First-principles data

[DFT (r2SCAN)] (110) monoclinic Sc4GeTe4 surface [C2/m, #12], d_slab = 15.1 Å: surface energy = 1.02 J/m2
[rev-vdW-DF2] Janus SnSSe, 2D sheet, 2L: hole mass (harmonic mean over directions) = 0.403 m_e
[hybrid DFT (HSE06)] rhombohedral AgInSeTe [R3m, #160], tellurium-site iodine, substituted fraction x = 1/7: density of states within about 0.4 eV of the Fermi level = 0.173 states/eV per atom
[mTASK] stetindite (CeSiO4), (110) surface plane, d_slab = 9.9 Å: calculated smallest direct gap = 2.171 eV
[DFT (r2SCAN)] tetragonal AlN [P42/mnm, #136], aluminum-site scandium, substituted fraction x = 1/32: substitution energy = 0.01 eV
[N12] RuN2 [Pnnm]: density of states within about 0.4 eV of the Fermi level = 0.508 states/eV per atom
[r2SCAN-L] tetragonal Zn4S3Te [I-42m, #121]: electron effective mass = 0.18 m_e
[DFT-PBEsol] orthorhombic Ta3W2Al6 [Cmmm, #65]: density of states within about 0.4 eV of the Fermi level = 0.487 states/eV per atom
[DFT-PBEsol] SnTe5, (100) film, about 11 Å thick: work function = 5.01 eV
[EV93] (100) tetragonal SrCo2N2 surface [I4/mcm, #140], d_slab = 12.0 Å: work function = 2.88 eV
[r2SCAN+SOC] (110) tetragonal Ta4NbW surface [P4/mmm, #123], d_slab = 9.2 Å: work function = 4.80 eV
[DFT (r2SCAN)] (001) monoclinic RbFeS2 surface [C2/c, #15], d_slab = 9.5 Å (remark: doubtful: it includes the strain energy of another functional's geometry): surface energy = 0.45 J/m2
[DFT (r2SCAN)] (11-20) hexagonal Be2Hf surface [P6/mmm, #191], d_slab = 11.3 Å: mean distance to the nearest neighbour = 2.327 Å, distance between the film's outermost nuclei = 9.367 Å, shortest distance between two atoms = 2.159 Å
[MS0] Pb6SnPTe6 [P1], close pair: calculated widest gap near the Fermi level = 0.431 eV, calculated gap between filled and empty levels = 0.431 eV
[MACE-MPA-0+D3(BJ) (machine-learned potential)] monoclinic WMo2Se6 [Cm, #8], 2D sheet, 1-layer: cleavage energy = 0.49 J/m2
[SCAN+rVV10] monoclinic ZrO2 [C2/m, #12], neutral zirconium vacancy (site 1 of 2), simulation box of 36 atoms: net spin moment of the cell = 2 μB, largest spin moment on one atom = 0.719 μB
[DFT-PBEsol] monoclinic TiV2Nb2Cr2 [C2/m, #12]: volume = 14.2 Å³/atom
[DFT (r2SCAN)] hexagonal Mg6ZnIn2 [P-62m, #189], neutral indium vacancy, simulation box of 27 atoms: density of states within about 0.4 eV of the Fermi level = 0.353 states/eV per atom
[r2SCAN+D3(BJ)] WV2MoSe8 [Cm] (remark: doubtful: it includes the strain energy of another functional's geometry): energy of mixing from WV3Se8 and WMo3Se8 in the Cm structure = 15.61 meV/atom
[DFT (r2SCAN)] hexagonal ZrPtAl [P-62m, #189]: formation energy = -1.14 eV/atom
[PBEsol+D3(BJ)] orthorhombic Ca2SiTe2Se2 [Cmmm, #65] (remark: doubtful: it includes the strain energy of another functional's geometry): formation energy = -0.91 eV/atom
[DFT (r2SCAN)] (100) monoclinic Bi2O2Se surface [C2/c, #15], d_slab = 8.3 Å: calculated band gap = 2.08 eV
[DFT (r2SCAN)] Ca2Cu3Ge [P63/mmc], neutral Ca vacancy, 36-atom cell: mean outward shift of the defect site's first shell of neighbours = -0.027 Å, largest shift of a host atom = 0.493 Å
[DFT-PBEsol] orthorhombic MgVO3 [Cmcm, #63], magnesium-site germanium, substituted fraction x = 1/8: net spin moment of the cell = 8 μB, largest spin moment on one atom = 0.780 μB
[DFT (LDA)] (110) tetragonal TaV4Mo5 surface [P4/mmm, #123], d_slab = 8.7 Å: work function = 4.44 eV
[DFT (r2SCAN)] tetragonal CuAl4 [I4/mmm, #139], neutral aluminum antisite on the copper site, simulation box of 25 atoms: mean outward shift of the defect site's first shell of neighbours = 0.039 Å, largest shift of a host atom = 0.085 Å
[DFT (r2SCAN)] MoRhCo2 [P3m1], (11-20) surface, 5.3 Å film: work function = 4.42 eV
[DFT-PBEsol] Y4Ru3Ni, (100) thin film, ~7 Å thick ({110} of the parent cubic lattice), outermost Ni replaced by Pd: mean distance to the nearest neighbour = 2.823 Å, height between the outermost atoms = 4.908 Å, distance from a replaced site to the nearest atom of the rest of the film = 2.840 Å
[DFT-PBEsol] trigonal InZnVF6 [P312, #149] (remark: without LO-TO splitting): highest zone-center phonon = 486 cm-1
[DFT-PBEsol] hexagonal Nb2CN [P-6m2, #187], nitrogen-site oxygen (site 2 of 2), substituted fraction x = 1/12: substitution energy = -1.42 eV
[DFT (r2SCAN)] (001) tetragonal CaMg4Au2 surface [P42/mnm, #136], d_slab = 11.1 Å: work function = 3.68 eV
[hybrid DFT (HSE06)] rhombohedral Mn2Ni3Ge [R-3m, #166], neutral germanium vacancy, simulation box of 24 atoms: density of states within about 0.4 eV of the Fermi level = 0.289 states/eV per atom, spin polarisation near the Fermi level = -19.18 %, net spin moment of the cell = 41.15 μB, largest spin moment on one atom = 4.269 μB